Computed values

bare bixbyite In2O3(111), surface In atom (bonded to 5 O, and to O of the adsorbate; 0.8 Å below the adsorbate-free surface's top heavy atom; one of 2 alike) beside intact adsorbed HCOOH, coverage 0.56 per nm² / HSE06 ΔSCF on r²SCAN+rVV10 geometries (remark: at best metastable, as a reacted form is lower; a bond of the surface opens) / EB(In 3d5/2) − EB(substrate In 3d5/2): -0.31 eV
alpha-calcium fluoride, La diffusing interstitially, path: the lowest for long-range travel, charge +3 / HSE06 (remark: not checked against measurements) / migration barrier: 3.02 eV / activation volume for migration (positive when the barrier increases with pressure): 19.2 Å³ / dE_m/dε for in-plane biaxial strain, (001) plane (ε > 0 in tension, min. over orientations): -193 meV/% / highest slope of migration energy vs. tensile biaxial strain in the (001) plane among hop orientations: -119 meV/% / smallest signed change in migration barrier per unit tensile strain over all orientations, uniaxial stress along [110]: -59 meV/% / max. dE_m/dε over orientations (uniaxial stress ∥ [110], tensile ε > 0): -13 meV/%
otherwise hydrogen-covered germanium (001)-(2×1) surface, reaction B2H6(g) → BH3* + BH3(g) (dissociative adsorption; one BH3 stays on the Ge atom) at the two atoms of one dimer (bare Ge and bare Sn), 2.56 nm² cell / rev-vdW-DF2//r²SCAN+rVV10 (remark: not checked against measurements) / pre-reaction adsorption energy, negative when bound: -0.29 eV / reaction energy after desorption of the gaseous product, relative to the separated reactants: 1.13 eV / ΔE_rxn from the separated reactants to the separated products, at the most favourable site found: 0.97 eV
polar orthorhombic (Pca21) ZrO2 with Al on 3.12% of the cation sites and V on 3.12% of the cation sites, stress-free, one quasi-random Zr30AlVO64 cell / r²SCAN+rVV10 / ⟨Z*⟩ of Al: 3.53 e / ⟨Z*⟩ of Zr: 5.38 e / ⟨Z*⟩ of V: 5.71 e / ⟨Z*⟩ of O: -2.67 e